When the aqueous oxidation of the Si-Si bond of SiH(OSiH3)2-SiH3 (a cluster model of silicon's native oxide) by HO2⁻ (3 extra explicit H2O, [etchant] = 1 M, multistep oxidation pathway) is calculated with r²SCAN-D4/SMD//B3LYP-D4 (remark: this method missed its lab check), the Gibbs free energy barrier at 25 °C (largest rise from the reactants or any preceding minimum) is 27.5 kJ/mol and the log₁₀(k_TST/s⁻¹) per bond (25 °C, [etchant] = 1 M) is 8.0.